Calculations on Cu8In3Sn in P3m1 with HSE yield a density of states within about 0.4 eV of the Fermi level of 0.215 states/eV per atom. Calculations on the neutral Y vacancy in cubic Y3Fe4Si4 in I-43m, cubic (periodic cell with 33 atoms) with r²SCAN yield a density of states within about 0.4 eV of the Fermi level of 0.851 states/eV per atom. With vdW-DF2, we obtain for Ni on the Ir site in tetragonal CaMnIrGe2 in I-4m2, tetragonal (Ni doping level: 11.1%) a density of states within about 0.4 eV of the Fermi level of 0.543 states/eV per atom, a spin polarisation near the Fermi level of -27.92 %, a net spin moment of the cell of 21.12 μB and a largest spin moment on one atom of 2.447 μB. With HISS, we obtain for PdNiAuIn2 in P3m1 a density of states within about 0.4 eV of the Fermi level of 0.322 states/eV per atom. With r²SCAN-L, we obtain for trigonal HfZr3Al2C2 in P3m1, trigonal a density of states within about 0.4 eV of the Fermi level of 0.359 states/eV per atom. With r²SCAN, we obtain for the neutral Zn vacancy (8-fold site) in trigonal Sr2Zn6Sn3 in P31m, trigonal (periodic cell with 33 atoms) a density of states within about 0.4 eV of the Fermi level of 0.298 states/eV per atom. Calculations on Sr on the Y site in trigonal Y2HfP3 in P-3m1, trigonal (1 of 8 replaced) with rev-vdW-DF2 yield a density of states within about 0.4 eV of the Fermi level of 0.222 states/eV per atom. With DFT-LDA, we obtain for the neutral Al vacancy (11-fold site) in tetragonal TiPtAl5 in P4/mmm, tetragonal (periodic cell with 28 atoms) a density of states within about 0.4 eV of the Fermi level of 0.475 states/eV per atom. Calculations on W on the Hf site in tetragonal HfMnAu4 in P4/mmm, tetragonal (1 of 4 replaced) with BEEF-vdW yield a density of states within about 0.4 eV of the Fermi level of 0.443 states/eV per atom, a spin polarisation near the Fermi level of 7.75 %, a net spin moment of the cell of 17.35 μB and a largest spin moment on one atom of 4.019 μB. With mBEEF, we obtain for tetragonal V5S4 in I4/m, tetragonal a density of states within about 0.4 eV of the Fermi level of 0.587 states/eV per atom. Calculations on Si on the Ru site in orthorhombic RuB2 (Si doping level: 25%) with DFT-LDA yield a density of states within about 0.4 eV of the Fermi level of 0.325 states/eV per atom. Calculations on Al on the Sn site in tetragonal AuInSn in P42/mmc, tetragonal (1 of 8 replaced) with HSE12s yield a density of states within about 0.4 eV of the Fermi level of 0.319 states/eV per atom. With BLYP, we obtain for Pt on the Co site (next to 7 Si) in rhombohedral Ru3Co5Si8 in R3, rhombohedral (1 of 10 replaced) (remark: doubtful: the average over energy may be far from the value at the Fermi level itself, and can even change the other way) a density of states within about 0.4 eV of the Fermi level of 0.564 states/eV per atom. Calculations on cubic MgTiFe4 in F-43m, cubic with r²SCAN (remark: doubtful) yield a density of states within about 0.4 eV of the Fermi level of 0.793 states/eV per atom, a spin polarisation near the Fermi level of -48.76 % and a largest spin moment on one atom of 2.521 μB. With HSE, we obtain for the neutral Mo vacancy (next to 1 Al, 10 Mo and 3 Ti) in monoclinic TiMo6Al in C2/m, monoclinic (periodic cell with 24 atoms) a density of states within about 0.4 eV of the Fermi level of 0.651 states/eV per atom. Calculations on Y3IrPd2Al3 in P31m with r²SCAN-L yield a density of states within about 0.4 eV of the Fermi level of 0.695 states/eV per atom.